Simulation summary

The reaction O-H* + NiCp2 → O-Ni(C5H5)* + CpH (first ligand exchange) on monoclinic HfO₂(1̄11) with hydroxyl coverages of 2.3 OH/nm² (terminal) and 2.3 OH/nm² (bridging) (surface cell area 1.31 nm²) was studied in ωB97M-V//r2SCAN+rVV10 (remark: not checked against measurements; a structure isn't fully relaxed), where its reaction energy (from the separated reactants to the separated products) equals 0.25 eV and its desorption energy of the gaseous product equals 0.60 eV.
A Ga atom (bonded to 4 O; 3.84 Å from the defect) at an O vacancy holding one H (charge -1; as H on metal; the missing O was bonded to 2 Ga and 1 Zn; nearest metals Ga at 1.4 Å, Ga at 1.6 Å, Zn at 1.7 Å, Zn at 3.2 Å and Zn at 3.3 Å) in amorphous Ga-Zn-O with Ga:Zn = 1:5 was studied in LAK on r2SCAN geometries (remark: such values missed their lab check; a learned potential made the glass; it may ionize in a larger cell; metals trap two of the electrons, and in HSE06 such forms are almost never as stable as charge +1), where its quadrupole coupling C_Q of ⁷¹Ga equals -22.6 MHz.
Within r2SCAN+rVV10//rev-vdW-DF2, the reaction SiH3N(CH3)2* → N(CH3)2* + SiH3* on Si-terminated MnP-type RhSi(011) (axes b < a < c) precovered with 10.1 F per nm² (1.58 nm² surface supercell) (remark: the same calculation in rev-vdW-DF2 missed its lab check on clean surfaces' barriers; the surface itself rearranges; the layer rearranges into a lower form than its reference; it may split as it lands; the layer has a lower arrangement that the search missed; the barrier may be far too high, as the path may not begin at the reactant's lowest pose; counts from the reactant's rearranged layer; the top may be too high, as its layer is in a higher form than the reactant's; may include a further rebuilding of the surface; only an estimate, as no saddle converged; further bonds break past the saddle) is found to have an activation barrier from the adsorbed reactant of 0.23 eV.
An In atom (bonded to 5 O; 3.07 Å from the defect) at interstitial H (charge +1; as a hydroxyl; nearest metals Zn at 2.5 Å, Zn at 2.6 Å, Zn at 2.6 Å, In at 2.6 Å and In at 2.8 Å) in amorphous In-Zn-O with In:Zn = 1:1 was studied in DFT-r2SCAN (remark: such values missed their lab check, which had only other elements; a learned potential made the glass), where its quadrupole coupling C_Q of ¹¹⁵In equals 215 MHz and its field-gradient asymmetry η equals 0.35.
The Mn-Mn pair (Mn on Ir's site) in iridium (Ir) (space group Fm3̄m) (supercell size: 108 sites) was studied in PBEsol on rescaled r2SCAN geometries (remark: the same calculation in r2SCAN missed its lab check on indium's pairs in Cu and Ag), where its binding energy (of the most stable configuration found, positive if they attract) equals -0.017 eV.
Within harmonic transition-state theory on RPBE//rev-vdW-DF2, the reaction HiPr-amd* → iPr-amd* + H* on Ni/Si-terminated NiSi(010) (axes b < a < c) (HiPr-amd: N,N'-diisopropylacetamidine, iPr-amd: N,N'-diisopropylacetamidinate) (remark: may include a sideways shift of the top layer, which this method favours) is found to have a log10 of the forward rate constant in s⁻¹ (200 °C) of 1.4, a log10 of the forward rate constant in s⁻¹ (300 °C) of 3.4, a log10 of the forward rate constant in s⁻¹ (400 °C) of 4.9, a log10 of the backward rate constant in s⁻¹ (300 °C, per site at unit coverages) of -2.2 and a log10 of the reaction probability per collision from the gas (300 °C) of -14.7.
the transition state of the gas-phase ligand exchange Co(CH2CHCH2)(CO)3 + SiCl4 → CoCl(CO)3 + SiCl3CH2CHCH2 (singlet path, step 1 of 2) was studied in ωB97X-D3(BJ), where its Co-C distance (bond that the reaction breaks) equals 2.04 Å, its Co-C Mayer bond order (bond that the reaction breaks) equals 0.99, its Si-Cl distance (bond that the reaction breaks) equals 2.15 Å, its Si-Cl Mayer bond order (bond that the reaction breaks) equals 0.87, its Co-Cl distance (bond that the reaction forms) equals 2.28 Å and its Co-Cl Mayer bond order (bond that the reaction forms) equals 0.52.
Mn_Al in InAl₃P₄ (space group P4̄3m) (ordered phase of the alloy) was studied in DFT-HSE06 (remark: less sure for a partly filled d or f shell; the host's gap may be too narrow; this method missed its lab check), where its transition level above valence band (+1/0) equals 0.20 eV, its transition level below conduction band (+1/0) equals 2.21 eV, its transition level above valence band (0/-1) equals 0.54 eV and its transition level below conduction band (0/-1) equals 1.87 eV.
One H2O molecule in vitreous Nb₂O₅ (at one cell's bottleneck, in a ring of 5 Nb and 5 O atoms, centred 1.65 Å from the nearest atom of the undisturbed glass, closest contact H to O 2.17 Å) was studied in r2SCAN+rVV10 (remark: a learned potential made the glass; bonds of the glass change; for the intact gas, which may also react with the glass; one of the path's saddles is unconfirmed, so the barrier may be too low; a lower path may be missing), where its length of the hop over the barrier equals 2.7 Å, its largest net move of an atom of the glass in the hop over the barrier equals 1.3 Å, its barrier of that single hop from its shallower side (at coarser settings) equals 0.51 eV and its barrier of that single hop from its deeper side (at coarser settings) equals 1.09 eV.
trinickel aluminide (Ni₃Al) (space group Pm3̄m) (Cu3Au-type (L1_2), tensile loading in the [100] direction, zero transverse and shear stresses) was studied in DFT-r2SCAN (remark: the same calculation in PBEsol missed its lab check; in PBEsol an instability sets in before the peak), where its ideal tensile strength (first peak of the true stress) equals 36.2 GPa.
A surface Al atom (bonded to 5 O; 1.4 Å below the adsorbate-free surface's top heavy atom; one of 2 alike) beside reacted MoCl5 (turned into Cl5HMoO (with OH from the slab, with no bond to the surface)) on hydroxylated α-Al₂O₃(0001) surface with 15.3 bridging OH groups per nm² (adsorption density 0.73 nm⁻²) was studied in PBEsol ΔSCF on r2SCAN+rVV10 geometries (remark: its lab check passed, but had no case like this; its calibration, in a metal, may not carry over; other products may be lower), where its core-level Al 2p3/2 binding energy (from the vacuum level of the adsorbate-free surface, calibrated to one measured line) equals 77.70 eV.
Within DFT-r2SCAN, vacancy-mediated migration of lithium in niobium carbide (NbC) (space group Fm3̄m) (occupying the Nb lattice site, associated with a missing Nb atom) (remark: not checked against measurements; activation energies built on it missed their lab check) is found to have a migration barrier (in all three dimensions) of 4.27 eV and a top of the highest hop in which the guest moves (above the lowest guest-vacancy pair) of 1.83 eV.
outward diffusion of H at the TiN(100) surface (9.8 hydrogen adatoms per square nanometer (7 per cell), all left on the surface but the most weakly bound, which reaches its best buried site no deeper than 2.15 Å from its best site 2.15 to 4.3 Å down) was studied in RPBE on rescaled rev-vdW-DF2 geometries (remark: not checked against measurements), where its overall barrier (without zero-point energy) equals 0.40 eV.
Within DFT-r2SCAN, an O atom (bonded to 3 In and 1 Ga; 3.62 Å from the defect) at an O vacancy (charge 0; the missing O was bonded to 2 In and 2 Ga; nearest metals Ga at 1.3 Å, In at 1.9 Å, In at 2.2 Å, Ga at 2.6 Å and Ga at 3.6 Å) in amorphous In-Ga-O with In:Ga = 1:1 (remark: such values missed their lab check; a learned potential made the glass) is found to have a quadrupole coupling C_Q of ¹⁷O of -3.97 MHz and a field-gradient asymmetry η of 0.42.
the Si–O bond-breaking reaction of the SiO₂ model cluster SiF₃-OSiH₃ with HF and H₃PO₄ in water (3 extra explicit H2O, [preassociated etchant] = 1 M, associative mechanism) was studied in r2SCAN-D4/SMD//B3LYP-D4 (remark: this method missed its lab check), where its log10 of the Eyring rate per bond in s⁻¹ (25 °C, 1 mol/L of preassociated etchant) equals 6.3.
Within DFT-r2SCAN, the (Zr_Ga + Hᵢ) complex in beta-gallium oxide (space group C2/m) (most stable geometry for each charge state) (remark: the pair may not be bound; not checked against measurements) is found to have a lowest principal value of the elastic dipole (positive if it expands the crystal) (charge +2, Fermi level at the valence band top) of 10.8 eV, a middle principal value of the elastic dipole (positive if it expands the crystal) (charge +2, Fermi level at the valence band top) of 14.5 eV and a highest principal value of the elastic dipole (positive if it expands the crystal) (charge +2, Fermi level at the valence band top) of 14.5 eV.